amorphous SiO2 of low density, one NO molecule, at one cell's bottleneck, centred 3.44 Å from the nearest atom of the undisturbed glass, closest contact O to O 3.07 Å by rev-vdW-DF2 on r²SCAN+rVV10 geometries (remark: not checked against measurements; the glass is a bond-switching model; the search can miss sites where the gas takes an electron or reacts; what the saddle joins is unconfirmed; the top is approximate, as no saddle converged) -> overall permeation barrier along the optimal minimum-energy path (MEP) through the glass, referenced to the isolated gas species -0.16 eV, percolation barrier for diffusion through the glass, measured from the deepest site 0.15 eV
a-HfAl₂O₅, one Ar atom, at one cell's bottleneck, in a ring of 4 Al, 1 Hf and 5 O atoms, centred 1.84 Å from the nearest atom of the undisturbed glass, closest contact Ar to O 2.38 Å by r²SCAN on r²SCAN+rVV10 geometries (remark: not checked against measurements; a learned potential made the glass) -> overall permeation barrier along the optimal minimum-energy path (MEP) through the glass, referenced to the isolated gas species 5.00 eV
a-TiSi₂O₆, one Kr atom, at one cell's bottleneck, in a ring of 3 Ti, 4 Si and 7 O atoms, centred 2.19 Å from the nearest atom of the undisturbed glass, closest contact Kr to O 2.66 Å by PBE0-D3(BJ) on r²SCAN+rVV10 geometries (remark: not checked against measurements; a learned potential made the glass) -> overall permeation barrier along the optimal minimum-energy path (MEP) through the glass, referenced to the isolated gas species 2.07 eV
a-Si₄O₅N₂, one NH3 molecule, at one cell's bottleneck, in a ring of 8 Si, 3 N and 5 O atoms, centred 2.03 Å from the nearest atom of the undisturbed glass, closest contact H to O 1.94 Å by r²SCAN+rVV10 (remark: not checked against measurements; a learned potential made the glass; a lower path may be missing) -> overall permeation barrier along the optimal minimum-energy path (MEP) through the glass, referenced to the isolated gas species 1.48 eV, percolation barrier for diffusion through the glass, measured from the deepest site 2.34 eV, ΔZPE (permeation barrier) 0.13 eV
amorphous Na2Si2O5, one Ar atom, at one cell's bottleneck, in a ring of 2 Na, 4 Si and 6 O atoms, centred 2.13 Å from the nearest atom of the undisturbed glass, closest contact Ar to Na 2.53 Å by rev-vdW-DF2 on r²SCAN+rVV10 geometries (remark: not checked against measurements; a learned potential made the glass; bonds of the glass change) -> overall permeation barrier along the optimal minimum-energy path (MEP) through the glass, referenced to the isolated gas species 1.85 eV, percolation barrier for diffusion through the glass, measured from the deepest site 1.34 eV
a-As₂Se₃, one H2O molecule, at the bottleneck of one simulation cell, centered 2.18 Å from the nearest atom of the unperturbed glass, shortest guest–host contact H···Se 2.28 Å by rev-vdW-DF2 on r²SCAN+rVV10 geometries (remark: not checked against measurements; a learned potential made the glass) -> overall permeation barrier along the optimal minimum-energy path (MEP) through the glass, referenced to the isolated gas species 0.02 eV, percolation barrier for diffusion through the glass, measured from the deepest site 0.59 eV
a-Nb₂O₅, one Kr atom, at the bottleneck of one simulation cell, centered 1.54 Å from the nearest atom of the unperturbed glass, shortest guest–host contact Kr···O 2.62 Å by r²SCAN+rVV10 (remark: not checked against measurements; a learned potential made the glass; bonds of the glass change; the gas only turns or shifts at the saddle) -> overall permeation barrier along the optimal minimum-energy path (MEP) through the glass, referenced to the isolated gas species 2.76 eV, percolation barrier for diffusion through the glass, measured from the deepest site 2.87 eV, ΔZPE (permeation barrier) 0.02 eV
a-SnO₂, one N2 molecule, at the bottleneck of one simulation cell, centered 1.64 Å from the nearest atom of the unperturbed glass, shortest guest–host contact N···O 2.26 Å by r²SCAN on r²SCAN+rVV10 geometries (remark: not checked against measurements; a learned potential made the glass; for the intact gas, which may also react with the glass; what the saddle joins is unconfirmed; the top is approximate, as no saddle converged) -> overall permeation barrier along the optimal minimum-energy path (MEP) through the glass, referenced to the isolated gas species 3.96 eV, percolation barrier for diffusion through the glass, measured from the deepest site 2.69 eV